Calculated properties

PBEsol gives the (010) surface of MgPbS2 in Pmmn (17.1 Å film) an ionization potential (IP) of 4.52 eV.
HSE03 gives LiLaVO<sub>4</sub> in P4/nmm a maximum local spin moment of 0.740 Bohr magnetons.
SevenNet-0 (machine-learned potential) gives an As<sub>i</sub>[0] center in Ta<sub>2</sub>Nb<sub>4</sub>AsP<sub>5</sub> in Cm (36-atom cell, chemical potentials of the pure elements) a formation energy of 2.70 eV.
r2SCAN+rVV10 predicts that the (010) surface of RuNi3N in C2/m (8.9 Å film) has a density of states within about 0.2 eV of the Fermi energy of 0.882 states/eV per atom.
rVV10 predicts that Sn<sub>3</sub>WS<sub>4</sub>Se<sub>4</sub> in P-6m2 has a formation energy from the elements of -0.18 eV per atom.
r2SCAN predicts that the (11-20) surface of ferroelectric LiTaO3 in R3c (5.2 Å film) has an ionization potential (IP) of 6.63 eV.
SevenNet-0 (machine-learned potential) predicts that Ba_Cs in perovskite caesium cadmium fluoride (substituted fraction x = 1/8) has a substitution energy E<sub>sub</sub> of -3.06 eV.
HSE06@PBE predicts that Al<sub>2</sub>GaAs<sub>3</sub> (010) in Imm2 (18.3 Å thick) has a computed band gap E<sub>g</sub> of 1.61 eV.
SCAN predicts that Pb<sub>3</sub>SiC<sub>2</sub> in P3m1 has a density of states within about 0.2 eV of the Fermi energy of 0.289 states/eV per atom.
PBE gives the (010) surface of InGa2P3 in Imm2 (5.9 Å film) (remark: doubtful: it includes the strain energy of another functional's geometry) a surface energy of 0.75 J m-2.
LDA gives Mg<sub>3</sub>CdHg<sub>5</sub>Zn<sub>3</sub>S<sub>12</sub> in P31m (remark: doubtful: it includes the strain energy of another functional's geometry) a formation energy from the elements of -0.74 eV per atom.
PBEsol predicts that bcc Fe has a net spin moment of 2.19 μ_B/atom. As measured, Fe (Im-3m) has a saturation moment per atom of 2.22 μB (bulk).